According to optB86b-vdW on r2SCAN geometries, tungsten diffusion via vacancies in OsAl (Pm-3m, no. 221) (substitutional on the Al site, paired with an Al vacancy, chemical potentials limited by the elemental phases or spontaneous vacancy formation, competing compounds neglected) (remark: the same calculation in r2SCAN missed its lab check; diffusion in real samples may be far faster) has an Os-rich activation energy for diffusion via equilibrium vacancies of 7.41 eV and an Al-rich activation energy for diffusion via equilibrium vacancies of 8.15 eV.

At the r2SCAN on HSE06 geometries level, C_Si–Te_Si in c-silicon (charge +1, spin 1/2, about C3v symmetry, nucleus: Si with 4 Si at 2.35 to 2.36 Å, 5.51 Å from the atom with the most spin, mean of 3 alike) (remark: sensitive to the k-mesh; the isotropic part lacks core polarization) shows a Fermi-contact hyperfine coupling a for silicon-29 of -11.9 MHz and a silicon-29 dipolar hyperfine coupling constant (A∥ − A_iso)/2 of -1.72 MHz.

According to DFT (PBEsol), the band of the O-H stretch of weakly hydrogen-bonded OH bonded to Si (the lower in wavenumber of 2 such; one mode per cell) at the reacting site after the step Sn-O-H* + HfCl4 → Sn-O-HfCl3* + HCl (earlier: SnCl4 binds at O-H and loses Cl as HCl, then H2O replaces the grafted group's Cl with OH, releasing HCl (three times)) on alpha-cristobalite SiO2 (101) surface carrying 4.9 × 10¹⁴ single silanols/cm² (1.6 nm² per periodic cell) (remark: such values missed their lab check in r2SCAN+rVV10; the product may have lower forms) has a ν̃_harm of 3527 cm^-1.

At the LDA + Landauer transport level, Mn solute at the fcc Ir Σ3 (112)[1-10] STGB (solute in place of Ir, solute density per area 2.76 nm⁻²) (remark: the same calculation in r2SCAN missed its lab check on pure metals' clean boundaries; what a magnetic solute adds depends strongly on the functional; may not be converged) shows a change in specific resistance relative to the clean grain boundary of 0.073 fΩ m², a Sharvin-corrected specific resistance of 0.630 fΩ m², a mean reflection coefficient for electrons of 56.0 % and a Landauer conductance per unit area of 0.8888 ×10¹⁵ S/m².

At the PBEsol ΔSCF on r2SCAN geometries level, an O atom (bonded to 2 Al at 1.81 to 1.84 Å and 1 Mo at 2.16 Å; 2.7 Å from the defect's centre; 1.9 Å into the amorphous Al2O3 from the electrode's outer plane) at interstitial O (1.1 Å outside the electrode's outer plane) in a stack of metal-insulator-metal stack (amorphous Al2O3, Mo(110) electrodes, O excess of 6.2 atoms/nm²) (remark: atoms' shifts narrowly missed their lab check; one small model of the interface; the stack has a lower, rebuilt form; the shift's zero is unsure by a few tenths of an eV) shows an O 1s core-level shift relative to the mean binding energy 3 to 5.5 Å from the metal in defect-free amorphous Al2O3 of -1.33 eV, an initial-state part of the O 1s XPS chemical shift, measured from the mean line position 3–5.5 Å away from the metal in amorphous Al2O3 with the defect absent of -0.22 eV and a final-state relaxation contribution to the O 1s BE shift relative to the average for atoms 3 to 5.5 Å from the metal in pristine amorphous Al2O3 of -1.11 eV.

According to transition-state theory on r2SCAN+rVV10, an individual Al adatom on Cu(110) at +1.5% (tensile) in-plane biaxial strain (remark: not checked against measurements) has a Γ_hop per path in the easiest direction at 25 °C of 1.6e+09 s⁻¹, a Γ_hop per path in the easiest direction at 100 °C of 7.3e+09 s⁻¹, a Γ_hop per path in the easiest direction at 250 °C of 4.2e+10 s⁻¹ and a Γ_hop per path in the easiest direction at 400 °C of 1.1e+11 s⁻¹.

According to r2SCAN+rVV10//rev-vdW-DF2, the reaction MoBr4(g) + 4 SiH3Cl(g) → MoSi2(s) + SiBr4(g) + SiCl4(g) + 6 H2(g) (remark: this method missed its lab check, putting depositions too far uphill) has a reaction energy (electronic) of -3.91 eV, a free energy change of the reaction at 200 °C, 1 bar of each gas of -5.00 eV, a free energy change of the reaction at 300 °C, 1 bar of each gas of -5.19 eV and a free energy change of the reaction at 400 °C, 1 bar of each gas of -5.39 eV.

According to DFT (r2SCAN), an O atom (bonded to 1 In and 2 Ga; 3.85 Å from the defect) at interstitial H (charge +1; as a hydroxyl; nearest metals Ga at 2.3 Å, Ga at 2.5 Å, In at 2.5 Å, Ga at 2.6 Å and Ga at 3.0 Å) in a-In-Ga-O (cation ratio In:Ga = 1:5) (remark: such values missed their lab check; a learned potential made the glass) has a ¹⁷O NMR quadrupolar coupling parameter C_Q of 4.86 MHz and a quadrupolar asymmetry of 0.55.

According to DD-r2SCAN, a N_i center in ordered Hf0.5Zr0.5O2 (Pc, no. 7) (overall spin moment 0 μB when the defect charge is +5, 1 μB when it is +4, metastable arrangement when it is +4) (remark: one charge is never the lowest (negative U); an unsure charge correction; one vibration describes it poorly; a lower structure may be missing; such values missed their lab check) has a Huang–Rhys factor S for relaxation in charge state +5 from the geometry of charge state +4 of 28, an effective phonon energy ħΩ in charge state +5, along the +5/+4 configuration coordinate of 57 meV, a Huang–Rhys factor S for relaxation in charge state +4 from the geometry of charge state +5 of 110 and an effective phonon energy ħΩ in charge state +4, along the +5/+4 configuration coordinate of 38 meV.

According to binary-encounter-Bethe (BEB) theory on Hartree-Fock orbitals with an ωB97M-V threshold, gaseous AlMe2Cl (name: chlorodimethylaluminium (DMAC)) (remark: this method missed its lab check) has a total electron-impact ionization cross section at the peak of 12.0 Å².

At the HSE06-D3(BJ)//r2SCAN+rVV10 level, the etch step *AlCl2 + Cl2(g) → *AlCl2-Cl + Cl (on 1 Al and 1 N), where Cl is shared with Al (Cl2 splitting its Cl-Cl bond; once the site has reacted with 2 Cl2) on clean AlN(10-10) surface (0.93 nm² slab cell) (remark: not checked against measurements) shows a binding energy of the reactant on the surface before reaction (negative if bound) of -1.07 eV.

At the DFT (r2SCAN) level, ruthenium diffusion via vacancies in ScAl (Pm-3m, no. 221) (starting pair Ru_Sc–V_Sc, lowest pair with Ru at Al's site, elemental or spontaneous-vacancy rich limits, no competing compounds) (remark: this method missed its lab check; the whole cell distorts, so it may depend on the cell's size; may not be converged with the cell's size; an upper bound; diffusion in real samples may be far faster) shows a Sc-rich activation energy for diffusion via equilibrium vacancies of 2.58 eV and an Al-rich activation energy for diffusion via equilibrium vacancies of 1.59 eV.